Computed values

Compound  Symmetry  System  Theory  Result
HfZrCl8  P2  +1.5% shear strain between [100] and [010]  PBE+D3(BJ)  mean nearest-neighbour distance 2.388 Å; shortest Zr–X distance (X in the first shell) 2.320 Å; distance from Zr to its farthest first-shell neighbor 2.680 Å
ZrTi$_5$N$_6$  C2/m  +2.4% axial strain along [100] at fixed cross-section  DFT-PBE  mean nearest-neighbour distance 2.131 Å; shortest N–X distance (X in the first shell) 2.102 Å; distance from N to its farthest first-shell neighbor 2.248 Å
BaS  Fm$\bar{3}$m  fixed PbS cell  DFT-PBE  mean nearest-neighbour distance 3.003 Å; avg. NN distance at the Ba site (6 neighbors) 3.003 Å
TiV$_4$Si$_3$  I4/mcm  +3% (001) biaxial strain, out-of-plane dimension fixed  DFT-PBE  mean nearest-neighbour distance 2.511 Å; shortest Ti–X distance (X in the first shell) 2.360 Å; distance from Ti to its farthest first-shell neighbor 2.647 Å